First-principles data

We ran MACE-MPA-0 (machine-learned potential) on ScCu4As2 (space group P42/mnm) and found that its formation enthalpy is -0.4 eV per atom.
We ran r²SCAN on AgCu2GaTe4 (space group I-42m) (remark: doubtful: it includes the strain energy of another functional's geometry) and found that its formation enthalpy is -0.2 eV per atom.
When SrAuO2 (space group P4/mmm) is calculated with RPA@r2SCAN, the formation enthalpy is -1.5 eV per atom.
When Cd4HgO5 (space group C2/m) is calculated with AM05, the formation enthalpy is -1.0 eV per atom.
We ran r²SCAN on Cs2RbHg12As9 (space group Cmmm) (remark: doubtful: it includes the strain energy of another functional's geometry) and found that its formation enthalpy is 0.0 eV per atom.
We ran MACE-MPA-0+D3(BJ) (machine-learned potential) on Cs3Au2I (space group P4/mmm) and found that its formation enthalpy is -0.8 eV per atom.
When Zr3TaC2N2 (space group R-3m) is calculated with r²SCAN, the formation enthalpy is -1.5 eV per atom.
We ran LDA on YAu2Al (space group Fm-3m) and found that its formation enthalpy is -0.8 eV per atom.
We ran SOGGA on Hf3Ir (space group Pm-3n) and found that its formation enthalpy is -0.4 eV per atom.
We ran AM05 on CoNi2Sn8 (space group P-1) (remark: doubtful: it includes the strain energy of another functional's geometry) and found that its formation enthalpy is -0.1 eV per atom.
We ran PET-OMat-S (machine-learned potential) on RuRhNiCu (space group Cmm2) and found that its formation enthalpy is 0.3 eV per atom.
When Hf2Pt6B (space group Fm-3m) is calculated with WC (remark: doubtful: it includes the strain energy of another functional's geometry), the formation enthalpy is -0.8 eV per atom.
We ran r²SCAN on InBAsSb (space group P4/mmm) and found that its formation enthalpy is 0.8 eV per atom.
When Ti6Sc2N (space group P-3m1) is calculated with PBEsol, the formation enthalpy is -0.4 eV per atom.
We ran PBEsol on K2NaZrOF5 (space group I4mm) and found that its formation enthalpy is -3.1 eV per atom.
When C13H17F2N5O2Pt (space group P-1) is calculated with r2SCAN+D3(BJ), the formation enthalpy is -0.3 eV per atom.
When Fe3Ni (space group Cmmm) is calculated with LDA, the formation enthalpy is 0.0 eV per atom.
When CaBe2Ge2-type LaPt2Ge2 is calculated with optB88-vdW (remark: doubtful: it includes the strain energy of another functional's geometry), the formation enthalpy is -0.9 eV per atom.
We ran PET-MAD-S 1.6 (machine-learned potential) on Sb4GaP3As2 (space group Cm) and found that its formation enthalpy is 0.1 eV per atom.
When CuS (copper(II) sulphide) (space group F-43m) is calculated with RPA@r2SCAN, the formation enthalpy is -0.2 eV per atom. As measured, CuS (P63/mmc) has a formation enthalpy of -53.1 kJ/mol (298 K).
When CrOs3 (space group Pmmn) is calculated with MACE-MPA-0 (machine-learned potential), the formation enthalpy is 0.0 eV per atom.
When BaNi2Sb2 (space group I4/mmm) is calculated with SevenNet-0 (machine-learned potential), the formation enthalpy is -0.6 eV per atom.
When MnNb2O6 (space group P42/mnm) is calculated with PBEsol, the formation enthalpy is -2.4 eV per atom.
When Gd2Mn2O7 (space group Fd-3m) is calculated with PBE+U, the formation enthalpy is -2.8 eV per atom.